| Compound | Symmetry | Theory | Result |
|---|---|---|---|
| TaW<sub>5</sub>N<sub>6</sub> | Pm | PET-OMat-S (machine-learned potential) | arithmetic mean of the Voigt and Reuss shear moduli 146.9 GPa; polycrystalline Young's modulus (Hill) 387.6 GPa; Poisson's ratio (Voigt–Reuss–Hill average) 0.320; aggregate compressional wave velocity V<sub>P</sub> 5.953 km s⁻¹; polycrystalline shear wave velocity 3.065 km s⁻¹; θ<sub>D</sub>^el 466.9 K |
| TlGaAl<sub>2</sub>Sb<sub>4</sub> | P-4m2 | PBE | arithmetic mean of the Voigt and Reuss shear moduli 23.55 GPa; polycrystalline Young's modulus (Hill) 59.54 GPa; elastic tensor component C<sub>11</sub> 77.32 GPa; elastic tensor component C<sub>12</sub> 19.13 GPa; elastic tensor component C<sub>13</sub> 30.57 GPa; elastic tensor component C<sub>33</sub> 63.38 GPa |